r²SCAN+D3(BJ) predicts that CuSnO2 [Imma] (remark: not the ground state) has a total magnetic moment per atom of 0.25 Bohr magnetons per atom.

r2SCAN meta-GGA predicts that Mn2RuGaN [#123] has a total magnetic moment per atom of 1.23 Bohr magnetons per atom.